With r²SCAN, we obtain for a regular Hf-O bond near the interface of orthorhombic Hf0.5Zr0.5O2(100) on amorphous Al2O3 (0.0 Å into the amorphous Al2O3 from interface 1, total charge 0, reaction: among the atoms of Hf-O + H2O, a step that breaks Al-O, Al-O, Al-O and O-H and forms Zr-O, Hf-O, Al-O, Al-O, Al-O and O-H) (remark: one path at one site in one model; a more direct path may be much lower; not checked against measurements) a forward barrier of 1.14 eV and a reverse barrier of 1.06 eV.